* zinc oxide ZnO (P6₃mc), B4 structure, uniaxial strain ε_zz with z ⊥ (0001), ε_xx = ε_yy = 0: DFT (r2SCAN) bond distance r_Zn–O (bond with the largest elongation, ε_tensile = 13.5%) 2.206 Å, bond distance r_Zn–O (bond with the largest elongation, ε_tensile = 15%) 2.278 Å, bond distance r_Zn–O (bond with the largest elongation, ε_tensile = 18%) 2.611 Å